Computed values

crystal & space group & case & method & result \\
\hline
Sc$_2$PtSn$_2$ & C2/m, No. 12 & - & DFT (r2SCAN) & stiffness coefficient c$_{44}$ 53.1 GPa; stiffness coefficient c$_{55}$ 39.8 GPa; stiffness coefficient c$_{66}$ 37.1 GPa; stiffness coefficient c$_{15}$ -2.0 GPa; stiffness coefficient c$_{25}$ 10.8 GPa; stiffness coefficient c$_{35}$ 8.6 GPa \\
KNaSe & Pnma, No. 62 & - & hybrid DFT (HSE06) & calculated direct band gap 3.11 eV; calculated E$_{gap}$ with SO coupling 3.03 eV \\
CsFeZrSe3 & P21/m & - & r2SCAN+rVV10 & m$_e$* along b 0.35 m_e; electron mass parallel to the a-axis 8.6 m_e \\
LaHfPd6 & P4/mmm & - & DFT (r2SCAN) & La 5d electron count per atom (filled states) 2.2; lanthanum 5d band centre (filled states only, Fermi level at zero) -3.14 eV; La 4f electron count per atom (filled states) 0.3; lanthanum 4f band centre (filled states only, Fermi level at zero) -2.76 eV; Hf 5d electron count per atom (filled states) 2.7; hafnium 5d band centre (filled states only, Fermi level at zero) -3.44 eV \\
Ca$_2$P$_2$S$_6$ & P2$_1$/c, No. 14 & - & DFT (r2SCAN) & energy above the ground-state hull 0.0 meV per atom; cohesive energy (E$_{coh}$) 4.11 eV/atom; crystal density 2.50 g/cm³ \\
C11H11CaNO7 & No. 2 & - & r2SCAN+rVV10 shifted to the HSE06 gap & direct absorption onset at α = 1 μm⁻¹ 3.06 eV; calculated absorption onset relative to the band gap 0.02 eV; direct absorption onset at α = 10 μm⁻¹ 3.43 eV; direct optical absorption coefficient α at λ = 589 nm 0.00 per μm; ideal solar cell efficiency η (thickness L = 0.5 μm, direct absorption) 2.4 % \\
strontium ferrate(IV) & C222$_1$, No. 20 & - & r2SCAN+U & n-type DOS effective mass 1.6 m_e; effective DOS N$_c$ (T = 300 K) 5e+19 cm^-3; energy distance to the next-lowest conduction band with the same spin orientation 1.24 eV; effective hole mass 2.1 m_e; hole DOS effective mass 3.1 m_e; N$_v$ at 300 K 1.4e+20 cm^-3 \\
BaPt$_2$SnSb & P2$_1$/m, No. 11 & Mössbauer signal from 119Sn nuclei & DFT (r2SCAN) & δ(Sn) relative to CaSnO$_3$ or SnO$_2$ 1.77 mm/s; ΔE$_Q$(Sn) -0.51 mm/s; V$_{zz}$(Sn) 5.45 ×10²¹ V/m²; EFG asymmetry parameter η at the Sn site 0.87 \\
V3GaC & Cmcm & - & DFT (r2SCAN) & average net Bader charge per V atom 1.00 e; average net Bader charge per Ga atom -1.11 e; average net Bader charge per C atom -1.90 e \\
NbVO$_4$ & Cmm2, No. 35 & - & r2SCAN+U & a-axis hole effective mass 1.9 m_e; c-axis hole effective mass 4.5 m_e; hole mass along the b-axis 5.1 m_e \\
CsRbSn$_2$As$_2$ & P3m1, No. 156 & - & r2SCAN+rVV10 & n-type DOS effective mass 0.13 m_e; effective DOS N$_c$ (T = 300 K) 1.2e+18 cm^-3; energy distance from the lowest conduction band to the next 0.50 eV; effective hole mass 0.37 m_e; hole DOS effective mass 0.98 m_e; N$_v$ at 300 K 2.4e+19 cm^-3 \\
Co$_3$Zn$_5$ & Cmmm, No. 65 & - & DFT (r2SCAN) & modulus of elasticity in shear 56.9 GPa; E 150 GPa; Poisson ratio (ν) 0.32; crystal density 8.37 g/cm³; bulk modulus (K) 136 GPa; universal anisotropy index (5G_V/G$_R$ + K$_V$/K$_R$ − 6) 2.5 \\
SrPb$_4$Se$_5$ & Immm, No. 71 & - & r2SCAN+rVV10 & conduction-band effective mass 0.35 m_e \\
CuUCl$_6$ & Cm, No. 8 & - & r2SCAN+rVV10 & energy above the ground-state hull 1 meV per atom; cohesive energy (E$_{coh}$) 3.93 eV/atom; crystal density 4.07 g/cm³; heat of formation with spin-orbit effects included -1.694 eV/atom \\
La$_2$Pd$_4$ZnP$_3$ & P$\bar{4}$m2, No. 115 & - & DFT (r2SCAN) & ω$_p$ 3.72 eV; √⟨v_F²⟩ 4.61 ×10⁵ m/s; figure of merit ρ$_{0λ}$ 17.2 ×10⁻¹⁶ Ω m²; ω$_p$,min 2.75 eV; plasma frequency along the direction where it is highest 4.12 eV; figure of merit ρλ along the optimal transport axis 13.9 ×10⁻¹⁶ Ω m² \\
Cs$_2$Mg$_2$BiP & P4mm, No. 99 & - & r2SCAN+rVV10 shifted to the HSE06 gap & long-wavelength refractive index 2.70; ε$_∞$ 7.29; real refractive index (589 nm) 3.10; long-wavelength birefringence 0.070; birefringence (λ = 589 nm) 0.064; direct absorption onset at α = 1 μm⁻¹ 1.65 eV \\
Ba$_2$SiAs$_2$ & P2$_1$/c, No. 14 & - & hybrid DFT (HSE06) & calculated band gap E$_g$ 0.79 eV \\
Tl$_2$NiInF$_6$ & Fm$\bar{3}$m, No. 225 & - & r2SCAN+U & Ni spin moment magnitude (with SOC) 1.67 Bohr magnetons; In spin moment magnitude (with SOC) 0.16 Bohr magnetons; net spin moment μ$_S$ from a spin-orbit calculation 1.00 μB per formula unit \\
alpha-zinc(II) sulfate & - & - & DFT (r2SCAN) & n-type DOS effective mass 0.47 m_e; effective DOS N$_c$ (T = 300 K) 8.2e+18 cm^-3; energy distance from the lowest conduction band to the next 1.91 eV; effective hole mass 2.2 m_e; hole DOS effective mass 6.2 m_e; N$_v$ at 300 K 3.8e+20 cm^-3 \\
MnPd3 & I4/mmm & - & DFT (r2SCAN) & formation energy -0.35 eV/atom \\
zirconium tungstate & P$\bar{3}$m1, No. 164 & - & r2SCAN+rVV10 & splitting of the top two valence bands 0.00 eV \\
BaCrPu$_2$N$_4$ & Cmcm, No. 63 & - & hybrid DFT (HSE06) & calculated band gap E$_g$ 0.00 eV \\
Mg$_3$CdTe$_4$ & P$\bar{4}$m2, No. 115 & - & r2SCAN+rVV10 shifted to the HSE06 gap & direct absorption onset at α = 1 μm⁻¹ 2.81 eV; calculated absorption onset relative to the band gap 0.04 eV; direct absorption onset at α = 10 μm⁻¹ 3.55 eV; direct optical absorption coefficient α at λ = 589 nm 0.00 per μm; ideal solar cell efficiency η (thickness L = 0.5 μm, direct absorption) 6.8 % \\
LiCa$_2$PuTe$_4$ & P2/m, No. 10 & - & r2SCAN+rVV10 & hole mass along the b-axis 0.29 m_e; effective hole mass along a direction tilted 20° from the c axis 0.66 m_e; hole effective mass m$_h$* at 20° from the (100) normal 1.3 m_e \\